Calculated properties

formula & system & method & remark & result \\
\hline
Cl-saturated Ge(111) (one Cl bonded to each top Ge atom) after 4.8 Cl per nm² has been adsorbed & 1.25 nm² surface cell & HSE06//r2SCAN+rVV10 & a rebuilt layer, which a real surface needn't reach; r2SCAN+rVV10 missed its lab check on level shifts & ΔE_vac vs. the unmodified surface (referenced to the potential deep in the slab) 0.01 eV \\
MgCl2(10-14) & ligand transfer Cl* + Hacnac → acnac* + HCl (acnac = 4-iminopent-2-en-2-olate), which hands acnac to a top Mg atom (originally bonded to 5 Cl), 1.56 nm² cell & HSE06-D3(BJ)//r2SCAN+rVV10 & not checked against measurements & E_ads before reaction (negative = bound) -1.51 eV; reaction energy with products still adsorbed, relative to the separated reactants 0.12 eV; reaction energy from the separated reactants to the separated products, in the surface's lowest form found 0.11 eV \\
alpha-Al2O3 & hafnium–gallium defect pair (Hf_Al–Ga_Al), defect charge 0, electron spin 1/2, point symmetry ~C3 & DD-PBE0 on HSE06 geometries & this charge is never the stable one & spin population summed over all Al atoms 0.01 electrons; spin population summed over all Ga atoms 0.34 electrons; spin population summed over all Hf atoms 0.22 electrons; spin population summed over all O atoms 0.43 electrons \\
nitrogen on the oxygen site with added hydrogen near the interface of a-HfO2 on a-In2O3 & within non-crystalline In2O3, 0.6 Å from interface no. 1 & HISS & one site in one model; a metastable level in HSE06; the glass itself may hold the carrier; the passivant doesn't stay bonded at the defect; includes a wider rearrangement of the stack; an unsure charge correction; its depth differs with its charge; the same calculation in HSE06 missed its lab check & trap energy ET − EV for the +5/+4 transition, with respect to the a-In2O3 valence band 2.40 eV; trap energy ET − EV for the +4/+3 transition, with respect to the a-In2O3 valence band 2.56 eV \\
the reaction Ir(cyclo[CCHCHCHCH])* → Ir* + cyclo[CCHCHCHCH]* on Ir(100) & - & harmonic transition-state theory on r2SCAN+rVV10//rev-vdW-DF2 & the same calculation in rev-vdW-DF2 missed its lab check on barriers & log₁₀(k_−1/s⁻¹), reverse step, per site with θ = 1 for each reacting adsorbate, T = 300 °C 10.0 \\
gaseous SnBrI3 & name: bromotriiodotin & G0W0@ωB97X-D3(BJ)//ωB97X-D3(BJ) & not checked against measurements & vertical ionization energy from occupied level 2 (counted from the HOMO, degenerate levels as one) 10.4 eV; vertical ionization energy from occupied level 3 (counted from the HOMO, degenerate levels as one) 11.0 eV; vertical ionization energy from occupied level 4 (counted from the HOMO, degenerate levels as one) 12.4 eV; vertical ionization energy from occupied level 5 (counted from the HOMO, degenerate levels as one) 12.6 eV; vertical ionization energy from occupied level 6 (counted from the HOMO, degenerate levels as one) 16.2 eV; vertical ionization energy from occupied level 7 (counted from the HOMO, degenerate levels as one) 21.4 eV \\
layered hexagonal phase of ZnO with a calcium cation fraction of 25%, constrained to stay flat & in-plane cell vectors of the wurtzite phase's (0001) plane scaled by 0% biaxial strain, one special quasi-random Zn36Ca12O48 cell & HSE06 on r2SCAN+rVV10 geometries & not checked against measurements & ΔE relative to the wurtzite film 201.6 meV per formula unit \\
amorphous InGaZnO4 (cooled at 270 K/ps) & O atom (bonded to 1 In, 1 Ga and 1 Zn; 3.41 Å from the defect) at interstitial H (charge +1; as a hydroxyl; nearest metals Zn at 2.6 Å, In at 2.6 Å, In at 2.7 Å, Zn at 2.9 Å and Ga at 3.2 Å) & r2SCAN & such values missed their lab check; a learned potential made the glass; includes a lasting rearrangement of the glass & electric quadrupole coupling constant C_Q of the O-17 nucleus 4.03 MHz; EFG asymmetry parameter η 0.44 \\